First-principles data

[rVV10] AlSiSe (space group R-3m) (remark: doubtful): c-axis phonon thermal conductivity κph at T = 300 K = 2.563 W/(m K)
[r²SCAN] Al2AsBi (space group R3m) (remark: doubtful): c-axis phonon thermal conductivity κph at T = 300 K = 8.239 W/(m K)